Calculated properties

Compound & Symmetry & Functional & Energy above the convex hull [meV/atom] & Atomisation energy per atom [eV per atom] & D$_{calc}$ [g cm⁻³] \\
\hline
orthorhombic Ti$_{3}$GeO$_{8}$ & No. 21 & r²SCAN & 30 & 6.31 & 4.26 \\
CuTi2O5 & C2/c & r²SCAN & 62 & 6.06 & 4.71 \\